interstitial H in amorphous InGaZnO4 of low density (5.24 g/cm³) (charge -1, with H bonded to Zn at 1.61 Å, Zn at 1.72 Å, and 2.63 Å from the nearest O) was studied in r²SCAN (remark: a learned potential made the glass; this method's wavenumbers just missed their lab check), where its highest harmonic wavenumber of H equals 1689 cm-1 and its H Bader charge equals -0.43 e.